DFT results

Formula	Symmetry	experiment	Method	Remark	Result
CdZnTe$_{2}$ (110) with a Tm overlayer	-	-	r2SCAN with HSE06 band edges	this method failed a lab check: a barrier's change between two contacts on one III–V crystal; this method failed a lab check: a barrier's change between two nitrides or other such compounds on Si or Ge; 4f levels left out	φ$_{Bn}$ -0.000736 eV; φ$_{Bp}$ 1.48 eV
cubic IrAs$_{3}$ (110)/orthorhombic CaB$_{2}$O$_{4}$ (001) stack	-	-	r2SCAN+rVV10 with HSE06 band edges	-	VBO (IrAs$_{3}$ relative to CaB$_{2}$O$_{4}$) 4.38 eV; CBO (IrAs$_{3}$ relative to CaB$_{2}$O$_{4}$) -2.11 eV
cubic Ge (110)/cubic TiNiSn (110) stack	-	-	r2SCAN+rVV10 with HSE06 band edges	-	VBO (Ge relative to TiNiSn) 0.165 eV; CBO (Ge relative to TiNiSn) 0.241 eV
cubic MgSe (100)/rhombohedral BaTiO$_{3}$ (11-20) stack	-	-	r2SCAN+rVV10 with HSE06 band edges	-	VBO (MgSe relative to BaTiO$_{3}$) 2.85 eV; CBO (MgSe relative to BaTiO$_{3}$) 1.72 eV
AlN/GaN heterojunction (substrate: Al$_{0.625}$Ga$_{0.375}$N(0001))	-	the interface of GaN with AlN: conduction band offset = 2 eV (AlN's edge is the higher, ECR MBE film, in situ XPS)	HSE06+SOC	-	CBO (GaN relative to AlN) -1.39 eV; computed energy gap of AlN 5.43 eV; computed energy gap of GaN 3.29 eV
tetragonal ZrGeSb	P4/nmm, tetragonal	-	r2SCAN+rVV10	-	energy released on reaction with solid magnesium 0.66 eV per Mg atom; first-step mass gain due to Mg uptake 12.8 %
alpha-NbBiO$_{4}$	-	-	an optimally tuned hybrid (PBE-based, with a spin-orbit correction)	-	computed band gap indirectness (E$_{dir}$ − E$_{g}$) from the optimally tuned hybrid 0.11 eV
rhombohedral Ni$_{3}$S$_{2}$ (10-11)/cubic Ti$_{3}$InN (100), coincidence cell 3	-	-	r2SCAN+rVV10	-	work of separation 2.84 J/m2; shortest interatomic distance across the interface 1.92 Å; contact potential difference Φ(Ni$_{3}$S$_{2}$) − Φ(Ti$_{3}$InN) 1.03 eV
trigonal TiS$_{2}$ (0001)/trigonal Nd$_{2}$O$_{2}$S (0001)	-	-	r2SCAN+rVV10	-	work of separation 0.399 J/m2; shortest interatomic distance across the interface 3.01 Å; interface dipole potential step ΔV 0.693 eV
cubic LiZnN (110)/tetragonal GeO$_{2}$ (100) stack	-	-	r2SCAN+rVV10 with HSE06 band edges	-	VBO (LiZnN relative to GeO$_{2}$) 3.58 eV; CBO (LiZnN relative to GeO$_{2}$) 1.73 eV
Mg on InP(110)	-	-	DFT (r2SCAN)	-	interface energy E$_{int}$ -0.480 J/m2
Hf3GeO8	I-42m	-	DFT (r2SCAN)	-	compression modulus 229 GPa
Pm-3m ScAl3(110) on I4/mcm BaTe2(112)	-	-	r2SCAN+rVV10	this method failed a lab check: work of separation	work of separation 1.37 J/m2
F-43m CuCl(110) on F-43m InP(110)	-	-	r2SCAN+rVV10 with HSE06 band edges	-	VBO (CuCl relative to InP) 0.352 eV; CBO (CuCl relative to InP) 1.33 eV
cubic YPt$_{3}$ (100)/tetragonal CuPN$_{2}$ (101)	-	-	r2SCAN+rVV10 with HSE06 band edges	this method failed a lab check: a barrier's change between two metals on one substrate	φ$_{Bn}$ 1.89 eV; φ$_{Bp}$ 1.40 eV
hexagonal Zr (0001)/cubic BaO (100)	-	-	r2SCAN+rVV10	-	shortest interatomic distance across the interface 2.03 Å; interface dipole potential step ΔV 3.46 eV
tetragonal LaOBr (001)/orthorhombic Sr$_{2}$PdO$_{3}$ (001)	-	-	r2SCAN+rVV10	-	work of separation 0.357 J/m2; shortest interatomic distance across the interface 3.18 Å; interface dipole potential step ΔV 0.218 eV
cubic Y$_{2}$Ti$_{2}$O$_{7}$ (100)/orthorhombic Ag$_{2}$BaSnS$_{4}$ (001)	-	-	r2SCAN+rVV10	-	work of separation 0.873 J/m2; shortest interatomic distance across the interface 2.54 Å; interface dipole potential step ΔV -0.205 eV
Pm-3m SrMg(100) on I4/mmm Ba3In2O6(001)	-	-	r2SCAN+rVV10	-	shortest interatomic distance across the interface 1.92 Å; interface dipole potential step ΔV 0.896 eV
Pm-3m ThTe(100) on Pm-3m CsPbF3(100), fit 2	-	-	r2SCAN+rVV10 with HSE06 band edges	this method failed a lab check: a barrier's change between two metals on one substrate	φ$_{Bn}$ 2.03 eV; φ$_{Bp}$ 0.736 eV
orthorhombic NiSi (111)/cubic InAs (100)	-	-	r2SCAN+rVV10 with HSE06 band edges	this method failed a lab check: a barrier's change between two metals on one substrate	φ$_{Bn}$ -0.0397 eV; φ$_{Bp}$ 0.330 eV
cubic AlP (110)/rhombohedral RbSmO$_{2}$ (10-14)	-	-	r2SCAN+rVV10	-	work of separation 0.990 J/m2; shortest interatomic distance across the interface 1.78 Å; interface dipole potential step ΔV 3.35 eV
cubic CdF$_{2}$ (110)/TiO$_{2}$ (100) [P4$_{2}$/mnm]	-	-	r2SCAN+rVV10	-	work of separation 0.803 J/m2; shortest interatomic distance across the interface 1.96 Å; interface dipole potential step ΔV -2.43 eV
rhombohedral InSe (0001)/orthorhombic Ag$_{2}$O$_{3}$ (010), coincidence cell 2	-	-	r2SCAN+rVV10	-	work of separation 0.726 J/m2; shortest interatomic distance across the interface 1.78 Å; interface dipole potential step ΔV -1.26 eV
orthorhombic Pt$_{3}$Ge$_{2}$ (100)/orthorhombic K$_{2}$PtS$_{2}$ (001)	-	-	r2SCAN+rVV10	this method failed a lab check: work of separation	work of separation 1.13 J/m2
cubic Bi$_{4}$Ge$_{3}$O$_{12}$ (110)/cubic MgO (100) stack	-	-	r2SCAN+rVV10 with HSE06 band edges	-	VBO (Bi$_{4}$Ge$_{3}$O$_{12}$ relative to MgO) 0.0762 eV; CBO (Bi$_{4}$Ge$_{3}$O$_{12}$ relative to MgO) -2.03 eV
Au (111) in contact with Sb$_{2}$O$_{3}$ (100)	-	-	r2SCAN+rVV10	this method failed a lab check: a work of adhesion's change between two substrates	work of separation 0.500 J/m2; min(W$_{sep}$, 2γ_metal) 0.495 J/m2; wetting angle θ 127 deg
cubic CoCr$_{2}$O$_{4}$ (111)/tetragonal PtS (110)	-	-	r2SCAN+rVV10	-	work of separation 1.46 J/m2; shortest interatomic distance across the interface 2.09 Å; interface dipole potential step ΔV -0.379 eV
cubic GaSc$_{3}$N	Pm-3m, cubic	-	DFT (r2SCAN)	-	computed bandgap 0.00 eV
orthorhombic BaB$_{2}$Se$_{6}$ (001)/cubic Si (110), coincidence cell 3	-	-	r2SCAN+rVV10	-	work of separation 0.913 J/m2; shortest interatomic distance across the interface 2.31 Å; interface dipole potential step ΔV -0.0536 eV
cubic ZnS (111)A/trigonal AgScSe$_{2}$ (10-10)	-	-	r2SCAN+rVV10	-	work of separation 1.13 J/m2; shortest interatomic distance across the interface 2.39 Å; interface dipole potential step ΔV -0.996 eV
interphase boundary between Au and W	-	-	DFT (r2SCAN)	-	interfacial energy γ 1.27 J/m2; work of separation W$_{sep}$ 3.15 J/m2